Computed values

With r²SCAN, we obtain for Ga₅Ti₄ (space group I4/mmm) a relative width of the superconducting gap distribution on the Fermi surface in r2SCAN, with any spin-orbit coupling correction of 89 %, a clean-limit London penetration depth of 76 nm, a clean-limit coherence length (r2SCAN, with any SOC correction) of 164 nm, a λ_ep⟨(ħω)²⟩ in r²SCAN, including any correction for spin–orbit coupling of 251 meV² and an Allen-Dynes logarithmic average frequency ω_ln (r2SCAN, any SOC correction included) of 18.5 meV.
Calculations on In₃MgZr₅ (space group P6₃/mcm) with r²SCAN yield a relative width of the superconducting gap distribution on the Fermi surface in r2SCAN, with any spin-orbit coupling correction of 75 %, a clean-limit λ_L (r2SCAN, SOC-corrected where applicable) of 75 nm, a clean-limit coherence length (r2SCAN, with any SOC correction) of 254 nm, a λ_ep⟨(ħω)²⟩ in r²SCAN, including any correction for spin–orbit coupling of 130 meV², an Allen-Dynes logarithmic average frequency ω_ln (r2SCAN, any SOC correction included) of 14.0 meV and a J_d (clean limit) of 7 MA/cm².
Calculations on AlGe₃Y₂ (space group Pnma) with r²SCAN yield a relative width of the superconducting gap distribution on the Fermi surface in r2SCAN, with any spin-orbit coupling correction of 92 %, a clean-limit λ_L (r2SCAN, SOC-corrected where applicable) of 90 nm, a clean-limit coherence length (r2SCAN, with any SOC correction) of 98 nm, a λ_ep⟨(ħω)²⟩ in r²SCAN, including any correction for spin–orbit coupling of 158 meV² and an Allen–Dynes logarithmic average frequency of 10.7 meV.
With r²SCAN, we obtain for Mo₃Nb₄Ti (space group Pmmm) a relative width of the superconducting gap distribution on the Fermi surface in r2SCAN, with any spin-orbit coupling correction of 59 %, a clean-limit λ_L (r2SCAN, SOC-corrected where applicable) of 43 nm, a clean-limit coherence length (r2SCAN, with any SOC correction) of 88 nm, a λ_ep⟨(ħω)²⟩ in r²SCAN, including any correction for spin–orbit coupling of 283 meV² and an Allen-Dynes logarithmic average frequency ω_ln (r2SCAN, any SOC correction included) of 18.1 meV.
With r²SCAN, we obtain for B₂Mo₃ (space group P4/mbm) a relative width of the superconducting gap distribution on the Fermi surface in r2SCAN, with any spin-orbit coupling correction of 24 %, a clean-limit London penetration depth of 44 nm, a clean-limit coherence length (r2SCAN, with any SOC correction) of 67 nm, a λ_ep⟨(ħω)²⟩ in r²SCAN, including any correction for spin–orbit coupling of 738 meV² and an Allen-Dynes logarithmic average frequency ω_ln (r2SCAN, any SOC correction included) of 26.5 meV.
Calculations on C₄GaTi₃ (space group Pm3̄m) with r²SCAN yield a relative width of the superconducting gap distribution on the Fermi surface in r2SCAN, with any spin-orbit coupling correction of 112 %, a clean-limit λ_L (r2SCAN, SOC-corrected where applicable) of 47 nm, a clean-limit coherence length (r2SCAN, with any SOC correction) of 870 nm, a λ_ep⟨(ħω)²⟩ in r²SCAN, including any correction for spin–orbit coupling of 724 meV², an Allen-Dynes logarithmic average frequency ω_ln (r2SCAN, any SOC correction included) of 31.6 meV and a B_c(0 K) of 6 mT.
With r²SCAN, we obtain for BaN (space group C2/m) a relative width of the superconducting gap distribution on the Fermi surface in r2SCAN, with any spin-orbit coupling correction of 78 %, a clean-limit λ_L (r2SCAN, SOC-corrected where applicable) of 84 nm, a clean-limit coherence length (r2SCAN, with any SOC correction) of 372 nm, a λ_ep⟨(ħω)²⟩ in r²SCAN, including any correction for spin–orbit coupling of 479 meV² and an Allen-Dynes logarithmic average frequency ω_ln (r2SCAN, any SOC correction included) of 12.8 meV.
With r²SCAN, we obtain for PrNiZn4 (space group P-6m2) a relative width of the superconducting gap distribution on the Fermi surface in r2SCAN, with any spin-orbit coupling correction of 59 %, a clean-limit λ_L (r2SCAN, SOC-corrected where applicable) of 52 nm, a clean-limit coherence length (r2SCAN, with any SOC correction) of 346 nm, a λ_ep⟨(ħω)²⟩ in r²SCAN, including any correction for spin–orbit coupling of 102 meV² and an Allen–Dynes logarithmic average frequency of 12.1 meV.
With r²SCAN, we obtain for GaN₂Ti₃ (space group P6₃/mmc) a relative width of the superconducting gap distribution on the Fermi surface in r2SCAN, with any spin-orbit coupling correction of 42 %, a clean-limit λ_L (r2SCAN, SOC-corrected where applicable) of 90 nm, a clean-limit coherence length (r2SCAN, with any SOC correction) of 41 nm, a λ_ep⟨(ħω)²⟩ in r²SCAN, including any correction for spin–orbit coupling of 1200 meV² and an Allen–Dynes logarithmic average frequency of 35.6 meV.
Calculations on Nb₇Rh (space group R3̄m) with r²SCAN yield a relative width of the superconducting gap distribution on the Fermi surface in r2SCAN, with any spin-orbit coupling correction of 36 %, a clean-limit λ_L (r2SCAN, SOC-corrected where applicable) of 41 nm, a clean-limit coherence length (r2SCAN, with any SOC correction) of 518 nm, a product λ⟨ω²⟩ of EPC constant and mean square phonon frequency of 196 meV² and an Allen-Dynes logarithmic average frequency ω_ln (r2SCAN, any SOC correction included) of 18.3 meV.
Calculations on AgAl₂Pr (space group R3̄m) with r²SCAN yield a relative width of the superconducting gap distribution on the Fermi surface in r2SCAN, with any spin-orbit coupling correction of 34 %, a clean-limit λ_L (r2SCAN, SOC-corrected where applicable) of 71 nm, a clean-limit coherence length (r2SCAN, with any SOC correction) of 189 nm, a product λ⟨ω²⟩ of EPC constant and mean square phonon frequency of 189.2 meV² and an Allen-Dynes logarithmic average frequency ω_ln (r2SCAN, any SOC correction included) of 14.0 meV.
Calculations on SiTc₂ (space group I4/mmm) with r²SCAN yield a relative width of the superconducting gap distribution on the Fermi surface in r2SCAN, with any spin-orbit coupling correction of 60 %, a clean-limit λ_L (r2SCAN, SOC-corrected where applicable) of 38 nm, a clean-limit coherence length (r2SCAN, with any SOC correction) of 633 nm, a λ_ep⟨(ħω)²⟩ in r²SCAN, including any correction for spin–orbit coupling of 353 meV² and an Allen–Dynes logarithmic average frequency of 25.5 meV.
With r²SCAN, we obtain for C₄OZr₅ (space group R3̄m) a relative width of the superconducting gap distribution on the Fermi surface in r2SCAN, with any spin-orbit coupling correction of 33 %, a clean-limit London penetration depth of 65 nm, a clean-limit coherence length (r2SCAN, with any SOC correction) of 16 nm, a λ_ep⟨(ħω)²⟩ in r²SCAN, including any correction for spin–orbit coupling of 1367 meV² and an Allen-Dynes logarithmic average frequency ω_ln (r2SCAN, any SOC correction included) of 25.4 meV.
With r²SCAN, we obtain for GeNi₆Pr₁₂ (space group Im3̄) a relative width of the superconducting gap distribution on the Fermi surface in r2SCAN, with any spin-orbit coupling correction of 18 %, a clean-limit λ_L (r2SCAN, SOC-corrected where applicable) of 134 nm, a clean-limit coherence length (r2SCAN, with any SOC correction) of 18 nm, a λ_ep⟨(ħω)²⟩ in r²SCAN, including any correction for spin–orbit coupling of 97 meV² and an Allen–Dynes logarithmic average frequency of 7.3 meV.
With r²SCAN, we obtain for AgLa₆Rh₂ (space group P3̄1m) a relative width of the superconducting gap distribution on the Fermi surface in r2SCAN, with any spin-orbit coupling correction of 26 %, a clean-limit λ_L (r2SCAN, SOC-corrected where applicable) of 121 nm, a clean-limit coherence length (r2SCAN, with any SOC correction) of 54 nm, a λ_ep⟨(ħω)²⟩ in r²SCAN, including any correction for spin–orbit coupling of 37 meV² and an Allen–Dynes logarithmic average frequency of 3.7 meV.
Calculations on AsPdSe (space group P2₁3) with r²SCAN yield a relative width of the superconducting gap distribution on the Fermi surface in r2SCAN, with any spin-orbit coupling correction of 33 %, a clean-limit λ_L (r2SCAN, SOC-corrected where applicable) of 68 nm, a clean-limit coherence length (r2SCAN, with any SOC correction) of 247 nm, a product λ⟨ω²⟩ of EPC constant and mean square phonon frequency of 182 meV² and an Allen-Dynes logarithmic average frequency ω_ln (r2SCAN, any SOC correction included) of 16.1 meV.
Calculations on Ti3SiN2 (space group P63/mmc) with r²SCAN yield a relative width of the superconducting gap distribution on the Fermi surface in r2SCAN, with any spin-orbit coupling correction of 61 %, a clean-limit London penetration depth of 77 nm, a clean-limit coherence length (r2SCAN, with any SOC correction) of 103 nm, a λ_ep⟨(ħω)²⟩ in r²SCAN, including any correction for spin–orbit coupling of 922 meV² and an Allen-Dynes logarithmic average frequency ω_ln (r2SCAN, any SOC correction included) of 33.0 meV.
With r²SCAN, we obtain for Ti2Rh3 (space group I4/mmm) a relative width of the superconducting gap distribution on the Fermi surface in r2SCAN, with any spin-orbit coupling correction of 90 %, a clean-limit λ_L (r2SCAN, SOC-corrected where applicable) of 65 nm, a clean-limit coherence length (r2SCAN, with any SOC correction) of 171 nm, a λ_ep⟨(ħω)²⟩ in r²SCAN, including any correction for spin–orbit coupling of 145 meV² and an Allen-Dynes logarithmic average frequency ω_ln (r2SCAN, any SOC correction included) of 11.5 meV.
Calculations on bct indium with r²SCAN yield a relative width of the superconducting gap distribution on the Fermi surface in r2SCAN, with any spin-orbit coupling correction of 36 %, a clean-limit λ_L (r2SCAN, SOC-corrected where applicable) of 27 nm, a clean-limit coherence length (r2SCAN, with any SOC correction) of 230 nm, a λ_ep⟨(ħω)²⟩ in r²SCAN, including any correction for spin–orbit coupling of 52 meV², an Allen-Dynes logarithmic average frequency ω_ln (r2SCAN, any SOC correction included) of 5.0 meV and a J_d (clean limit) of 59 MA/cm².
Calculations on Sc2MgO (space group R-3m) with r²SCAN yield a relative width of the superconducting gap distribution on the Fermi surface in r2SCAN, with any spin-orbit coupling correction of 91 %, a clean-limit λ_L (r2SCAN, SOC-corrected where applicable) of 76 nm, a clean-limit coherence length (r2SCAN, with any SOC correction) of 499 nm, a λ_ep⟨(ħω)²⟩ in r²SCAN, including any correction for spin–orbit coupling of 393 meV² and an Allen–Dynes logarithmic average frequency of 24.3 meV.
Calculations on C₂DyMo (space group Pnma) with r²SCAN yield a relative width of the superconducting gap distribution on the Fermi surface in r2SCAN, with any spin-orbit coupling correction of 33 %, a clean-limit λ_L (r2SCAN, SOC-corrected where applicable) of 75 nm, a clean-limit coherence length (r2SCAN, with any SOC correction) of 133 nm, a λ_ep⟨(ħω)²⟩ in r²SCAN, including any correction for spin–orbit coupling of 1094 meV² and an Allen-Dynes logarithmic average frequency ω_ln (r2SCAN, any SOC correction included) of 33.5 meV.
Calculations on Ga₃LaSr (space group Cmcm) with r²SCAN yield a relative width of the superconducting gap distribution on the Fermi surface in r2SCAN, with any spin-orbit coupling correction of 36 %, a clean-limit λ_L (r2SCAN, SOC-corrected where applicable) of 91 nm, a clean-limit coherence length (r2SCAN, with any SOC correction) of 345 nm, a product λ⟨ω²⟩ of EPC constant and mean square phonon frequency of 83.1 meV² and an Allen-Dynes logarithmic average frequency ω_ln (r2SCAN, any SOC correction included) of 11.1 meV.
Calculations on Be₄LiNi (space group F4̄3m) with r²SCAN yield a relative width of the superconducting gap distribution on the Fermi surface in r2SCAN, with any spin-orbit coupling correction of 23 %, a clean-limit λ_L (r2SCAN, SOC-corrected where applicable) of 44 nm, a clean-limit coherence length (r2SCAN, with any SOC correction) of 140 nm, a λ_ep⟨(ħω)²⟩ in r²SCAN, including any correction for spin–orbit coupling of 1370 meV² and an Allen-Dynes logarithmic average frequency ω_ln (r2SCAN, any SOC correction included) of 41.0 meV.
Calculations on Nb4CoSi (space group P4/mcc) with r²SCAN yield a relative width of the superconducting gap distribution on the Fermi surface in r2SCAN, with any spin-orbit coupling correction of 33 %, a clean-limit λ_L (r2SCAN, SOC-corrected where applicable) of 95 nm, a clean-limit coherence length (r2SCAN, with any SOC correction) of 27 nm, a λ_ep⟨(ħω)²⟩ in r²SCAN, including any correction for spin–orbit coupling of 337 meV² and an Allen–Dynes logarithmic average frequency of 19.0 meV.